We ran LAK on r2SCAN geometries on a Zn atom (bonded to 4 O; 3.84 Å from the defect) at an O vacancy (charge 0; the missing O was bonded to 3 Ga; nearest metals Ga at 1.5 Å, Ga at 1.9 Å, Ga at 2.1 Å, Zn at 3.2 Å and Zn at 3.6 Å) in amorphous Ga-Zn oxide (Ga:Zn = 1:1) (remark: such values missed their lab check; a learned potential made the glass; includes a lasting rearrangement of the glass; the sign means little, as η is near 1) and found that its nuclear quadrupole coupling constant C_Q of ⁶⁷Zn is -29.0 MHz. When a Zn atom (bonded to 4 O; to 5 O without the defect; 3.23 Å from the defect) at interstitial H (charge -1; as H on metal; nearest metals Zn at 1.6 Å, Zn at 1.7 Å, Zn at 2.9 Å, Zn at 3.2 Å and Zn at 3.2 Å) in amorphous ternary oxide containing indium and zinc in a mole ratio of 1 to 5 is calculated with LAK on r2SCAN geometries (remark: such values missed their lab check; a learned potential made the glass; usually not the lowest form at this charge; includes a lasting rearrangement of the glass), the nuclear quadrupole coupling constant C_Q of ⁶⁷Zn is -20.3 MHz. We ran DFT (r2SCAN) on a Zn atom (bonded to 4 O; 3.76 Å from the defect) at an O vacancy holding two H (charge +2; as one H on metal and a hydroxyl; the missing O was bonded to 4 In; nearest metals In at 2.1 Å, In at 2.3 Å, In at 2.3 Å, In at 2.7 Å and Zn at 3.7 Å) in amorphous ternary oxide containing indium and zinc in a mole ratio of 2 to 1 (remark: such values missed their lab check; a learned potential made the glass) and found that its nuclear quadrupole coupling constant C_Q of ⁶⁷Zn is 17.2 MHz and its asymmetry η_Q of the quadrupole coupling tensor is 0.38. We ran HSE06 on r2SCAN geometries on a Zn atom (bonded to 4 O at 1.95 to 2.04 Å) in a-In–Ga–Zn–O with cation ratio In:Ga:Zn = 2:3:1 (pristine structure from quench run 8) (remark: such values missed their lab check; a learned potential made the glass) and found that its nuclear quadrupole coupling constant C_Q of ⁶⁷Zn is -20.8 MHz. When a Zn atom (bonded to 4 O; 3.55 Å from the defect) at an O vacancy with one H 3.6 Å away (charge -1; as H on metal; the missing O was bonded to 1 In, 2 Ga and 1 Zn; the metals nearest to the vacant site are Ga at 1.3 Å, In at 1.7 Å, Zn at 2.7 Å, Ga at 3.1 Å and Zn at 3.3 Å) in a-In–Ga–Zn–O with cation ratio In:Ga:Zn = 2:1:3 is calculated with HSE06 on r2SCAN geometries (remark: such values missed their lab check; a learned potential made the glass; metals trap two of the electrons, and in HSE06 such forms are almost never as stable as charge +1; the sign means little, as η is near 1), the nuclear quadrupole coupling constant C_Q of ⁶⁷Zn is 12.8 MHz. We ran DFT (r2SCAN) on a Zn atom (bonded to 4 O at 1.93 to 2.00 Å) in a-In–Ga–Zn–O with cation ratio In:Ga:Zn = 2:1:2 (pristine structure from quench run 6) (remark: such values missed their lab check; a learned potential made the glass) and found that its nuclear quadrupole coupling constant C_Q of ⁶⁷Zn is 10.8 MHz and its asymmetry η_Q of the quadrupole coupling tensor is 0.45. When a Zn atom (bonded to 4 O; 2.96 Å from the defect) at an O vacancy (charge 0; the missing O was bonded to 3 Zn; nearest metals Zn at 1.6 Å, Zn at 1.7 Å, Zn at 2.1 Å, Zn at 3.0 Å and Zn at 3.0 Å) in a-In–Ga–Zn–O with cation ratio In:Ga:Zn = 1:1:4 is calculated with DFT (r2SCAN) (remark: such values missed their lab check; a learned potential made the glass), the nuclear quadrupole coupling constant C_Q of ⁶⁷Zn is 13.9 MHz and the asymmetry η_Q of the quadrupole coupling tensor is 0.58. We ran DFT (r2SCAN) on a Zn atom (bonded to 4 O; 3.86 Å from the defect) at an O vacancy (charge 0; the missing O was bonded to 1 Ga and 2 Zn; nearest metals Ga at 1.5 Å, Zn at 1.5 Å, Zn at 2.2 Å, Zn at 3.2 Å and Zn at 3.6 Å) in amorphous ternary oxide containing gallium and zinc in a mole ratio of 1 to 5 (remark: such values missed their lab check; a learned potential made the glass) and found that its nuclear quadrupole coupling constant C_Q of ⁶⁷Zn is -20.8 MHz and its asymmetry η_Q of the quadrupole coupling tensor is 0.64. We ran DFT (r2SCAN) on a Zn atom (bonded to 4 O; 2.55 Å from the defect) at interstitial H (charge -1; as a hydroxyl; nearest metals Zn at 2.5 Å, Zn at 2.6 Å, Ga at 2.7 Å, In at 2.9 Å and Zn at 3.0 Å) in a-In–Ga–Zn–O with cation ratio In:Ga:Zn = 1:1:2 (remark: such values missed their lab check; a learned potential made the glass; metals trap two of the electrons, and in HSE06 such forms are almost never as stable as charge +1; includes a lasting rearrangement of the glass) and found that its nuclear quadrupole coupling constant C_Q of ⁶⁷Zn is 18.5 MHz and its asymmetry η_Q of the quadrupole coupling tensor is 0.74. We ran DFT (r2SCAN) on a Zn atom (bonded to 5 O; 3.06 Å from the defect) at an O vacancy (charge 0; the missing O was bonded to 2 Ga and 1 Zn; nearest metals Ga at 1.4 Å, Ga at 1.5 Å, Zn at 2.1 Å, Zn at 3.1 Å and Ga at 3.1 Å) in amorphous Ga-Zn oxide (Ga:Zn = 2:1) (remark: such values missed their lab check; a learned potential made the glass) and found that its nuclear quadrupole coupling constant C_Q of ⁶⁷Zn is -8.2 MHz and its asymmetry η_Q of the quadrupole coupling tensor is 0.61. We ran LAK on r2SCAN geometries on a Zn atom (bonded to 4 O; 3.80 Å from the defect) (the higher in coupling of 2 such) at an O vacancy holding one H (charge +1; as H on metal; the missing O was bonded to 2 In and 2 Zn; nearest metals Zn at 1.9 Å, In at 2.0 Å, Zn at 2.3 Å, In at 2.4 Å and Zn at 3.3 Å) in amorphous ternary oxide containing indium and zinc in a mole ratio of 1 to 2 (remark: such values missed their lab check; a learned potential made the glass) and found that its nuclear quadrupole coupling constant C_Q of ⁶⁷Zn is 30.2 MHz. When a Zn atom (neighbours O at 1.89, 1.99 and 2.05 Å; H at 1.64 Å; nearest metal In at 3.00 Å; 1.64 Å from the defect) at an O vacancy holding two H (charge 0; as two H on metals; the missing O was bonded to 3 In and 1 Zn; nearest metals In at 2.2 Å, Zn at 2.2 Å, In at 2.3 Å, In at 2.5 Å and Ga at 3.2 Å) in a-In–Ga–Zn–O with cation ratio In:Ga:Zn = 4:1:1 is calculated with DFT (r2SCAN) (remark: such values missed their lab check; a learned potential made the glass), the nuclear quadrupole coupling constant C_Q of ⁶⁷Zn is 20.0 MHz and the asymmetry η_Q of the quadrupole coupling tensor is 0.72. We ran HSE06 on r2SCAN geometries on a Zn atom (bonded to 4 O; 3.76 Å from the defect) at an O vacancy (charge 0; the missing O was bonded to 1 Ga and 3 Zn; nearest metals Zn at 1.4 Å, Ga at 1.7 Å, Zn at 2.5 Å, Zn at 2.7 Å and Zn at 2.8 Å) in amorphous Ga-Zn oxide (Ga:Zn = 1:2) (remark: such values missed their lab check; a learned potential made the glass) and found that its nuclear quadrupole coupling constant C_Q of ⁶⁷Zn is 18.2 MHz. When a Zn atom (bonded to 4 O; 3.75 Å from the defect) at interstitial H (charge -1; as a hydroxyl; nearest metals In at 2.3 Å, Zn at 2.3 Å, Zn at 2.6 Å, In at 2.7 Å and In at 2.8 Å) in a-In–Ga–Zn–O with cation ratio In:Ga:Zn = 3:1:1 is calculated with DFT (r2SCAN) (remark: such values missed their lab check; a learned potential made the glass; it may ionize in a larger cell; metals trap two of the electrons, and in HSE06 such forms are almost never as stable as charge +1), the nuclear quadrupole coupling constant C_Q of ⁶⁷Zn is -18.0 MHz and the asymmetry η_Q of the quadrupole coupling tensor is 0.50. When a Zn atom (with a share of the trapped electrons; neighbours O at 1.96 and 2.06 Å; H at 2.23 Å; nearest metal Ga at 2.41 Å; 1.56 Å from the defect) at an O vacancy holding one H (charge -1; as H on metal; the missing O was bonded to 2 Ga and 1 Zn; nearest metals Zn at 1.6 Å, Ga at 1.7 Å, Ga at 1.9 Å, Ga at 3.2 Å and Ga at 3.2 Å) in a-In–Ga–Zn–O with cation ratio In:Ga:Zn = 1:4:1 is calculated with HSE06 on r2SCAN geometries (remark: such values missed their lab check; a learned potential made the glass; metals trap two of the electrons, and in HSE06 such forms are almost never as stable as charge +1), the nuclear quadrupole coupling constant C_Q of ⁶⁷Zn is 37.0 MHz and the asymmetry η_Q of the quadrupole coupling tensor is 0.62. We ran HSE06 on r2SCAN geometries on a Zn atom (bonded to 4 O at 1.93 to 2.15 Å) in a-In–Ga–Zn–O with cation ratio In:Ga:Zn = 1:3:2 (pristine structure from quench run 6) (remark: such values missed their lab check; a learned potential made the glass) and found that its nuclear quadrupole coupling constant C_Q of ⁶⁷Zn is -29.0 MHz. When a Zn atom (bonded to 5 O; 3.44 Å from the defect) at interstitial H (charge -1; as H on metal; nearest metals Zn at 1.6 Å, In at 2.2 Å, Zn at 2.6 Å, Ga at 2.7 Å and Ga at 3.1 Å) in a-In–Ga–Zn–O with cation ratio In:Ga:Zn = 1:3:6 is calculated with HSE06 on r2SCAN geometries (remark: such values missed their lab check; a learned potential made the glass; usually not the lowest form at this charge; includes a lasting rearrangement of the glass), the nuclear quadrupole coupling constant C_Q of ⁶⁷Zn is 12.5 MHz. When a Zn atom (bonded to 4 O; to 5 O without the defect; 2.14 Å from the defect) at an O vacancy (charge 0; the missing O was bonded to 3 In and 1 Zn; nearest metals In at 1.8 Å, Zn at 2.1 Å, In at 2.3 Å, In at 2.3 Å and Ga at 3.3 Å) in a-In–Ga–Zn–O with cation ratio In:Ga:Zn = 2:1:1 is calculated with LAK on r2SCAN geometries (remark: such values missed their lab check; a learned potential made the glass), the nuclear quadrupole coupling constant C_Q of ⁶⁷Zn is 43.0 MHz. When a Zn atom (bonded to 4 O; 2.72 Å from the defect) at an O vacancy (charge +2; the missing O was bonded to 1 In, 1 Ga and 1 Zn; nearest metals In at 2.3 Å, Zn at 2.7 Å, Zn at 2.7 Å, Ga at 3.2 Å and Ga at 3.4 Å) in amorphous In-Ga-Zn oxide (In:Ga:Zn = 4:2:3) is calculated with DFT (r2SCAN) (remark: such values missed their lab check; a learned potential made the glass; includes a lasting rearrangement of the glass), the nuclear quadrupole coupling constant C_Q of ⁶⁷Zn is -38.2 MHz and the asymmetry η_Q of the quadrupole coupling tensor is 0.42. We ran LAK on r2SCAN geometries on a Zn atom (bonded to 3 O and 1 H; to 4 O without the defect; 1.91 Å from the defect) at an O vacancy holding one H (charge -1; as H on metal; the missing O was bonded to 1 In, 1 Ga and 1 Zn; nearest metals In at 1.6 Å, Zn at 1.9 Å, Ga at 2.1 Å, Ga at 3.1 Å and Ga at 3.3 Å) in a-In–Ga–Zn–O with cation ratio In:Ga:Zn = 1:2:1 (remark: such values missed their lab check; a learned potential made the glass; it may ionize in a larger cell; metals trap two of the electrons, and in HSE06 such forms are almost never as stable as charge +1; includes a lasting rearrangement of the glass) and found that its nuclear quadrupole coupling constant C_Q of ⁶⁷Zn is 14.8 MHz. We ran HSE06 on r2SCAN geometries on a Zn atom (bonded to 4 O and 1 H; to 4 O without the defect; 1.77 Å from the defect) at an O vacancy holding one H (charge -1; as H on metal; the missing O was bonded to 1 In, 1 Ga and 2 Zn; nearest metals Ga at 1.8 Å, Zn at 2.1 Å, In at 2.4 Å, Zn at 2.7 Å and Ga at 3.2 Å) in amorphous In-Ga-Zn oxide (In:Ga:Zn = 3:2:1) (remark: such values missed their lab check; a learned potential made the glass; it may ionize in a larger cell; metals trap two of the electrons, and in HSE06 such forms are almost never as stable as charge +1) and found that its nuclear quadrupole coupling constant C_Q of ⁶⁷Zn is -19.7 MHz.